SbPO2F6(1-10) in P-1, no. 2 | r2SCAN+rVV10 | surface energy per unit area 0.2 J m-2
NiAs-type scandium monotelluride in P6_3/mmc, no. 194 | r²SCAN | ΔE_f -1.3 eV per atom